DFT results

CaCu2SiS4 [I-42m], Co substituting for Cu, 1 in 8; mBEEF; M_tot per cell 2 μB; maximum local spin moment 1.816 μB